Calculated properties

Crystal & Symmetry & Case & Method & Remark & Result \\
\hline
VIr2Ga & Fm-3m & - & DFT-r2SCAN & doubtful & average DOS within approximately ±0.2 eV of the Fermi level 0.919 states/eV per atom \\
Hf$_3$MoC$_4$ & Pmmm & - & LAK & - & average DOS within approximately ±0.2 eV of the Fermi level 0.340 states/eV per atom \\
HfNi$_2$Si$_2$ & I4/mmm & - & WC & - & average DOS within approximately ±0.2 eV of the Fermi level 0.524 states/eV per atom \\
Zr$_2$Nb$_2$CN$_3$ & Cmmm & - & DFT-r2SCAN & - & average DOS within approximately ±0.2 eV of the Fermi level 0.331 states/eV per atom \\
NiAgZn$_5$ & P4/mmm & - & mBEEF & - & average DOS within approximately ±0.2 eV of the Fermi level 0.350 states/eV per atom \\
LaNi$_4$Ag & F$\bar{4}$3m & - & PBEsol+U & - & average DOS within approximately ±0.2 eV of the Fermi level 1.082 states/eV per atom \\
La$_2$ZnSi & Amm2 & on the lattice of La2AlSi & BEEF-vdW & - & average DOS within approximately ±0.2 eV of the Fermi level 0.996 states/eV per atom; avg. Fermi velocity v$_F$ 2.131 10⁵ m/s \\
Ti$_4$ZnInN$_2$ & P$\bar{6}$m2 & -1% uniaxial strain along [1-100] & DFT-r2SCAN & - & average DOS within approximately ±0.2 eV of the Fermi level 0.461 states/eV per atom; strain energy 1.010 meV/atom; axial stress under uniaxial loading (tensile positive) -2.579 GPa \\
Zn$_3$Al & C2/m & +1% biaxial strain in the (010) plane & DFT-r2SCAN & - & average DOS within approximately ±0.2 eV of the Fermi level 0.275 states/eV per atom; avg. Fermi velocity v$_F$ 13.90 10⁵ m/s \\
TiMoNbIr & F$\bar{4}$3m & on the lattice of TiTaNbIr & HISS & - & average DOS within approximately ±0.2 eV of the Fermi level 0.257 states/eV per atom; avg. Fermi velocity v$_F$ 2.869 10⁵ m/s \\
Sn2Ge3C & P3m1 & +2.4% biaxial strain in the (10-10) plane & MS0 & - & average DOS within approximately ±0.2 eV of the Fermi level 0.102 states/eV per atom \\
κ-Co$_3$AlC & Pm$\bar{3}$m & - & DFT-r2SCAN & - & average DOS within approximately ±0.2 eV of the Fermi level 0.521 states/eV per atom \\
MnP-type tungsten phosphide & Pnma & - & r2SCAN+SOC & - & average DOS within approximately ±0.2 eV of the Fermi level 0.372 states/eV per atom \\
Sc$_4$AuCu$_3$ & P4/mmm & on the lattice of Sc4AuZn3 & DFT-r2SCAN & - & average DOS within approximately ±0.2 eV of the Fermi level 0.668 states/eV per atom \\
CrMn$_2$Ga & Fm$\bar{3}$m & -1.2% biaxial strain in the (001) plane & BLYP & - & average DOS within approximately ±0.2 eV of the Fermi level 1.107 states/eV per atom; avg. Fermi velocity v$_F$ 2.465 10⁵ m/s; spin polarisation near the Fermi level -41.63 %; maximum spin magnetic moment on a single atom 3.321 μB \\
LaMg & Cmcm & - & LAK & - & average DOS within approximately ±0.2 eV of the Fermi level 0.947 states/eV per atom; avg. Fermi velocity v$_F$ 3.254 10⁵ m/s \\
NbPd & P4/nmm & - & DFT-HSE06 & - & average DOS within approximately ±0.2 eV of the Fermi level 0.588 states/eV per atom; avg. Fermi velocity v$_F$ 4.408 10⁵ m/s \\
Nb2CuC & R-3m & on the lattice of Nb2AuC & DFT-HSE06 & - & average DOS within approximately ±0.2 eV of the Fermi level 0.463 states/eV per atom; avg. Fermi velocity v$_F$ 5.062 10⁵ m/s \\
Y$_2$CuAl & Fm$\bar{3}$m & - & LAK & - & average DOS within approximately ±0.2 eV of the Fermi level 0.598 states/eV per atom; avg. Fermi velocity v$_F$ 3.568 10⁵ m/s \\
RhPt$_2$Sn & P4/mmm & -1.2% uniaxial strain along [110] & DFT-PBEsol & - & average DOS within approximately ±0.2 eV of the Fermi level 0.634 states/eV per atom; avg. Fermi velocity v$_F$ 3.075 10⁵ m/s; strain energy 2.219 meV/atom; axial stress under uniaxial loading (tensile positive) -3.845 GPa \\
WRuCoNi & Pmmm & +3% biaxial strain in the (001) plane, other dimensions held & OFR2 & - & average DOS within approximately ±0.2 eV of the Fermi level 0.708 states/eV per atom; avg. Fermi velocity v$_F$ 3.029 10⁵ m/s; spin polarisation near the Fermi level 2.32 %; maximum spin magnetic moment on a single atom 0.922 μB \\
Au2AgPdIn2 & P-4m2 & - & optB88-vdW & - & average DOS within approximately ±0.2 eV of the Fermi level 0.390 states/eV per atom \\
IrSnTe$_4$ & C2/m & - & mBEEF & - & average DOS within approximately ±0.2 eV of the Fermi level 0.452 states/eV per atom \\
YCo$_2$Ag & P4/mmm & - & r2SCAN+SOC & - & average DOS within approximately ±0.2 eV of the Fermi level 0.610 states/eV per atom; maximum spin magnetic moment on a single atom 1.255 μB; highest atom-resolved orbital moment m$_L$ in absolute value 0.080 μB \\